Simulation summary

crystal & symmetry & system & theory & remark & result \\
\hline
hexagonal In$_{2}$GaAlO$_{6}$ & P$\bar{6}$m2 & -1.5% equibiaxial strain in (11$\bar{2}$0) & vdW-DF-C09 & - & calculated direct gap E$_{g}$,dir 1.903 eV \\
WMoSe4 & P-6m2 & +3% biaxial strain in the (0001) plane & vdW-DF-cx & without LO-TO splitting & highest-frequency Γ mode without LO–TO splitting 333 cm-1 \\